First-principles data

Ti₆GaAs₂ (space group P6̄2m, hexagonal)
functional: r²SCAN
mass density: 5.790 g/cm³
mean nearest-neighbour distance: 2.599 Å
cell length a: 6.837 Å
c-axis length: 3.591 Å
mean bond length between the Ga site and its 6 nearest neighbours: 2.499 Å

CsNaGe₂F₆ (space group Pm, monoclinic)
functional: PBEsol
static dielectric constant ε_0: 4.6

ordered Cd₀.₄Zn₀.₆Te (space group I4̄m2, tetragonal)
functional: LDA
V/N: 29.7 Å3/atom

Hf₃Mo (space group Immm, orthorhombic), in the unit cell of Ti₃Mo
functional: LDA (VWN)
density of electronic states g(E) within roughly 0.2 eV on either side of the Fermi level: 1.025 states/eV per atom
mean Fermi velocity ⟨v_F⟩: 4.314 10⁵ m/s

LaYCoNiSe6 (space group R3)
functional: PET-OMat-S (machine-learned potential)
isotropic aggregate V_S: 1.875 km/s
Θ_D (elastic): 228.6 K

GeHf₃O₈ (space group P2/m, monoclinic)
functional: r²SCAN
Θ_D (elastic): 534.2 K

ordered SnS₁.₇₅Se₀.₂₅ (space group Cm, monoclinic)
functional: r²SCAN
computed band gap E_g: 1.31 eV

NbInGa (space group Cmcm, orthorhombic)
functional: HSE06
E_form: -0.19 eV atom⁻¹

scheelite-type SrZnF₄
functional: PBEsol
E_form: -3.12 eV atom⁻¹

HgPb₃Se₃Te (space group R3m, rhombohedral), under 2 GPa
functional: PET-OMAD-S (machine-learned potential)
V/N: 25.9 Å3/atom

Nb₂ZnC (space group P6₃/mmc, hexagonal), +1% equibiaxial strain in (101̄0)
functional: PBEsol
remark: without LO-TO splitting
highest-frequency Γ mode without LO–TO splitting: 673 1/cm

Ga₄AlPAs₄ (space group R3m, rhombohedral), -0.75% equibiaxial strain in (0001)
functional: HSEsol
computed band gap E_g: 1.56 eV